First-principles data

crystal & system & theory & result \\
\hline
gas-phase reaction Ta(OMe)5 → Ta(OMe)4 + OMe & - & PBE0-D3(BJ) & Ta-O bond length to the leaving ligand in the reactant 1.918 angstrom; total Wiberg-Mayer bond order to the leaving ligand 0.88; reciprocal of the compliance constant of the bond that breaks 325 N/m; Bader charge of the leaving ligand in the reactant -0.61 e; electronic dissociation energy to unrelaxed fragments 521 kJ mol⁻¹ \\
gas-phase reaction TaCl(OiPr)4 → TaCl(OiPr)3 + OiPr & - & PBE0-D3(BJ) & Ta-O bond length to the leaving ligand in the reactant 1.882 angstrom; total Wiberg-Mayer bond order to the leaving ligand 0.97; reciprocal of the compliance constant of the bond that breaks 378 N/m; Bader charge of the leaving ligand in the reactant -0.56 e; electronic dissociation energy to unrelaxed fragments 525 kJ mol⁻¹ \\
the gas-phase reaction TaCl4(acac) → TaCl4 + acac & acac: acetylacetonato & PBE0-D3(BJ) & Ta-O bond length to the leaving ligand in the reactant 2.044 angstrom; total Wiberg-Mayer bond order to the leaving ligand 1.13; Bader charge of the leaving ligand in the reactant -0.55 e; electronic dissociation energy to unrelaxed fragments 564 kJ mol⁻¹ \\
the gas-phase reaction TaF5(OMe2) → TaF5 + Me2O & - & PBE0-D3(BJ) & Ta-O bond length to the leaving ligand in the reactant 2.236 angstrom; total Wiberg-Mayer bond order to the leaving ligand 0.31; reciprocal of the compliance constant of the bond that breaks 104 N/m; Bader charge of the leaving ligand in the reactant 0.10 e; electronic dissociation energy to unrelaxed fragments 146 kJ mol⁻¹ \\
gas-phase reaction TaCl4(OSiMe3) → TaCl4 + OSiMe3 & - & PBE0-D3(BJ) & Ta-O bond length to the leaving ligand in the reactant 1.808 angstrom; total Wiberg-Mayer bond order to the leaving ligand 1.24; reciprocal of the compliance constant of the bond that breaks 518 N/m; Bader charge of the leaving ligand in the reactant -0.44 e; electronic dissociation energy to unrelaxed fragments 574 kJ mol⁻¹ \\
gas-phase reaction TaF5(OH2) → TaF5 + H2O & - & PBE0-D3(BJ) & Ta-O bond length to the leaving ligand in the reactant 2.267 angstrom; total Wiberg-Mayer bond order to the leaving ligand 0.30; reciprocal of the compliance constant of the bond that breaks 95 N/m; Bader charge of the leaving ligand in the reactant 0.08 e; electronic dissociation energy to unrelaxed fragments 119 kJ mol⁻¹ \\
gas-phase reaction TaCl(OH)4 → TaCl(OH)3 + OH & - & PBE0-D3(BJ) & Ta-O bond length to the leaving ligand in the reactant 1.898 angstrom; total Wiberg-Mayer bond order to the leaving ligand 1.00; reciprocal of the compliance constant of the bond that breaks 371 N/m; Bader charge of the leaving ligand in the reactant -0.59 e; electronic dissociation energy to unrelaxed fragments 540 kJ mol⁻¹ \\
gas-phase reaction TaCl4(OPh) → TaCl4 + OPh & - & PBE0-D3(BJ) & Ta-O bond length to the leaving ligand in the reactant 1.859 angstrom; total Wiberg-Mayer bond order to the leaving ligand 1.04; reciprocal of the compliance constant of the bond that breaks 423 N/m; Bader charge of the leaving ligand in the reactant -0.48 e; electronic dissociation energy to unrelaxed fragments 421 kJ mol⁻¹ \\